Calculated properties

D019 Fe$_3$Ga (P6$_3$/mmc), Fe-site Pt ($\mathrm{Pt_{Fe}}$), 16.7% Pt doping
functional: PBEsol+DMFT
maximum long-time d-shell magnetic moment in the paramagnetic phase: 1.995 Bohr magnetons
max. instantaneous d moment: 2.455 Bohr magnetons

HfTaN (100) (P4/nmm), film thickness 8.2 Å
functional: vdW-DF-cx
work function: 2.94 eV

Fe$_2$CoAl$_4$ (I4/mmm), neutral native Al interstitial ($\mathrm{Al_{i}}$), 28-atom simulation cell
functional: HSE
remark: doubtful: the average over energy may be far from the value at the Fermi level itself, and can even change the other way
electronic density of states near the Fermi level (within about 0.4 eV): 0.236 states/eV per atom

Nb$_2$V$_3$Al (10$\bar{1}$0) (P6$_3$/mmc), film thickness 8.4 Å
functional: HSE
electronic density of states near the Fermi level (within about 0.2 eV): 0.796 states/eV per atom

V$_7$Co (100) (I4/mmm), film thickness 4.1 Å
functional: GGA-PBEsol
work function: 4.67 eV

Ca4Pt3 (R-3m), (10-11) surface, 4.1 Å film
functional: GGA-PBEsol
electronic density of states near the Fermi level (within about 0.2 eV): 0.244 states/eV per atom

TiPdNiAu (I-4m2)
functional: PET-OMat-S (machine-learned potential)
formation energy from the elements: -0.46 eV atom⁻¹

CaNi$_2$SiAs (I4mm), As-site P ($\mathrm{P_{As}}$), substituted fraction x = 1/5
functional: MS-PBEl
electronic density of states near the Fermi level (within about 0.4 eV): 0.592 states/eV per atom

YWN3 (Pm), S substituting for N (site 2 of 3), 1 in 21
functional: HSE
computed width of the largest electronic gap close to E$_F$: 1.147 eV
computed energy of the lowest unoccupied state relative to the highest occupied state: 0.000 eV

Ga₂BAs₂Sb (Cm), Zn dopant on a B site, 1-in-5 replacement
functional: GAM
ΔE$_{sub}$: -0.33 eV

TaNb2Ru5 (Pbam), Zr substituting for Ta, 1 in 4
functional: r²SCAN
cell length a: 5.425 Å
cell length b: 10.50 Å
lattice constant c: 4.304 Å
average distance from the dopant site to its 8 nearest neighbors: 2.672 Å
relative change in volume per atom: 0.493 %

La$_2$AuAl$_6$Ge$_4$ (R$\bar{3}$m)
functional: r²SCAN
electronic density of states near the Fermi level (within about 0.4 eV): 0.266 states/eV per atom